* Cu2HgSiTeS3 in Cm: r2SCAN + SOC (remark: The undoped crystal's own electrons and holes change the coefficient by 10 μV/K or more up to 10¹⁸ per cm³ at 600 K and up to 10¹⁹ at 900 K, and the second set's often at heavier doping and lower temperature too. Those values, of which some even have their sign reversed, hang on the gap, and on giving electrons and holes the same relaxation time. r2SCAN usually makes a gap too narrow. HSE06 gives these bands a gap of 1.21 eV) undoped conductivity over relaxation time (best conducting, 300 K) 0.00012 ×10¹⁸ per Ω m s, undoped conductivity over relaxation time (best conducting, 600 K) 0.065 ×10¹⁸ per Ω m s, undoped conductivity over relaxation time (best conducting, 900 K) 0.69 ×10¹⁸ per Ω m s, undoped conductivity over relaxation time (second, 300 K) 0.00012 ×10¹⁸ per Ω m s, undoped conductivity over relaxation time (second, 600 K) 0.057 ×10¹⁸ per Ω m s, undoped conductivity over relaxation time (second, 900 K) 0.58 ×10¹⁸ per Ω m s